Calculated properties

La4Ti9Si4O30 (space group C2/m); DFT-HSE06; calculated gap of one spin: 4.66 eV
Hg1201 (Ba2CuHgO4) (space group P4/mmm); DFT-r2SCAN; hole mass (in the ab plane): 0.33 m_e